{"formula": "Cs8TeSe3", "sg": "Pm-3m", "xc": "r2SCAN", "atomic volume [A^3/atom]": 52.5}
{"formula": "NaGaH₄ (sodium tetrahydrogallate)", "sg": "Cmcm", "xc": "r²SCANh", "theoretical direct band gap [eV]": 6.25, "crystal density [g/cm^3]": 2.06, "energy above the convex hull of competing phases [meV per atom]": -18}
{"formula": "MnNb₂B₂", "sg": "P4/mbm", "xc": "PBEsol", "shear modulus [GPa]": 191, "Young's modulus (Y) [GPa]": 466}
{"formula": "Rb2(NH2)Cl", "sg": "Pnma", "xc": "r²SCAN+rVV10", "ΔEf [eV per atom]": -1.03}
{"formula": "Be₄Rh₃Co₂", "sg": "I4/mmm", "xc": "r2SCAN", "crystal density [g/cm^3]": 8.27, "energy above the convex hull of competing phases [meV per atom]": 42, "cohesive energy Ec [eV per atom]": 5.01, "DOS at EF [per eV per atom]": 0.42}
{"formula": "AlCu₅O₄", "sg": "Pnna", "xc": "r2SCAN", "ΔEf [eV per atom]": -1.08}
{"formula": "Pt₂Y₂Te₅", "sg": "C2/m", "case": "no spin", "xc": "r²SCAN+rVV10", "ΔEf [eV per atom]": -1.00}
{"formula": "Hf₂PNSe", "sg": "Pnma", "xc": "r²SCAN+rVV10", "atomic volume [A^3/atom]": 18.0}